Simulation summary

tetragonal ScRu2Ga2 [P4/mbm], (100) facet, 14.1 Å thin film by MACE-MPA-0 (machine-learned potential) -> specific surface energy 1.87 J/m²
monoclinic RuRhCo3 [Cm] by PBEsol -> calculated VBM–CBM gap 0.00 eV
HfTiNi2, (11-20) film, about 8 Å thick (on the ordered crystal's own axes) by optPBE-vdW -> DOS near EF (about ±0.2 eV) 1.004 states/eV per atom
hexagonal Sc2Ni3Zn [P6_3/mmc] by HSE12s -> DOS near EF (about ±0.4 eV) 0.469 states/eV per atom
In2Al4AsSb5 [P1], neutral As-on-Sb antisite (site 1 of 5), 24-atom cell, from the pure elements by PBEsol -> ΔEf -0.36 eV
cubic Rb2AgRhCl6 [Fm-3m] by PBEsol -> elastic tensor component C44 12.54 GPa, νH 0.335, longitudinal sound speed in the polycrystalline material 3.843 km s⁻¹, S-wave velocity of the polycrystalline material 1.916 km s⁻¹, elastic-constant Debye temperature TD 221.1 K
Fe2Pd8Sb [C2/m], (100) surface, 6.7 Å film by r2SCAN -> vacuum work function 4.43 eV
Ir2B3 [P63/mmc] by r2SCAN+D3(BJ)-ATM -> ΔEf -0.15 eV per atom
Ta4Mo3 [R-3m] by r2SCAN-L -> DOS near EF (about ±0.2 eV) 0.786 states/eV per atom
Y3AuZn2 [P-3m1], (11-20) surface, 10.0 Å film by PET-OMat-S (machine-learned potential) -> specific surface energy 0.88 J/m²
trigonal ScGa2F9 [P-3m1] by PET-MAD-S 1.6 (machine-learned potential) -> elastic-constant Debye temperature TD 537.4 K
Mn2Hg5, slab cut parallel to the (100) plane, approx. thickness 10 Å, Cd instead of the outermost Hg by PBEsol -> vacuum work function 4.15 eV
L1₂-ordered Pt3Ag, substitutional Be on the Ag site, site fraction 1/8 by r2SCAN -> DOS near EF (about ±0.4 eV) 0.771 states/eV per atom
Pd5Ni7, slab cut parallel to the (100) plane, film thickness ca. 12 Å, Miller–Bravais indices {10-12} in the hexagonal parent, Ge substitution at the outermost Pd positions by r2SCAN -> vacuum work function 4.68 eV
tetragonal BaAuZn2Si [I4mm], (100) facet, 8.8 Å thin film by r2SCAN+SOC -> specific surface energy 0.84 J/m²
monoclinic Y6BiSe5 [C2/m], (010) facet, 6.1 Å thin film by r2SCAN+SOC (remark: doubtful: it includes the strain energy of another functional's geometry) -> specific surface energy 0.95 J/m²
LiH2SeI [Pmma], Sb substituting for Se, 1 in 8 by PBEsol -> cell parameter a 7.259 Å, cell parameter along the b axis 4.239 Å, cell length c 6.636 Å, mean distance between the dopant and its 2 nearest neighbours 1.720 Å, relative change in volume per atom 1.197 %
monoclinic Mg3Pb3Cu4In4 [C2/m] by r2SCAN (remark: doubtful: it includes the strain energy of another functional's geometry) -> E_mix (ref. Mg3Cu2In2 and Pb3Cu2In2, both Cmmm) -15.78 meV atom⁻¹
orthorhombic Sc5Fe2Cu [Fmmm], neutral Sc-on-Cu antisite defect, relative to the pure elements, supercell of 32 atoms by vdW-DF-C09 (remark: doubtful: it includes the strain energy of another functional's geometry) -> ΔEf 1.91 eV
YTlGeBr6, slab cut parallel to the (11-20) plane, thickness ≈ 14 Å, indices referred to the ordered cell, I substituted for the outermost Br by HISS -> CBM depth below vacuum 2.97 eV
trigonal Y3Zr2N4 [P-3m1], neutral Y vacancy (6-fold site), 36 atoms per supercell by r2SCAN+D3(BJ)-ATM -> DOS near EF (about ±0.4 eV) 0.440 states/eV per atom
rhombohedral MgLa2GeO6 [R-3], substitutional Sn on the Mg site, site fraction 1/4 by r2SCAN -> substitutional energy 6.94 eV
tetragonal Sc2TiMnSi2 [P-4m2], (001) facet, 7.0 Å thin film by PBEsol+SOC -> magnetic moment per atom 0.20 μ_B/atom
tetragonal Ta3Mo [I4/mmm], (100) facet, 11.5 Å thin film by MVS -> vacuum work function 4.86 eV
Zr2Hf4SeS [Amm2] by HSE06 -> average volume per atom 19.6 Å3/atom
orthorhombic ScPdCu [Cmcm], neutral Sc-on-Cu antisite defect, relative to the pure elements, supercell of 36 atoms by r2SCAN -> ΔEf -0.32 eV
trigonal Ta2Sn3S2Se8 [P3m1] by HSE06+D3(BJ) -> DOS near EF (about ±0.4 eV) 0.261 states/eV per atom
Mg2LaPt2 [I4/mmm], (100) surface, 8.1 Å film by r2SCAN+SOC (remark: doubtful) -> DOS near EF (about ±0.2 eV) 0.425 states/eV per atom
monoclinic ordered Sn0.125Si0.875 [P2_1/m] by rev-vdW-DF2 -> DOS near EF (about ±0.4 eV) 0.126 states/eV per atom
monoclinic TiMnO4 [P2/c] by PBEsol+SOC (remark: not the ground state) -> maximum spin magnetic moment on a single atom 2.657 Bohr magnetons, largest orbital moment magnitude on any atom 0.021 Bohr magnetons
rhombohedral Zn3Ga2Se6 [R3], neutral Ga vacancy (site 2 of 2), relative to the pure elements, supercell of 44 atoms by r2SCAN+D4 -> ΔEf 4.64 eV
tetragonal Ni5CuAl4 [P4/mmm], (101) facet, 11.3 Å thin film by r2SCAN -> specific surface energy 2.47 J/m²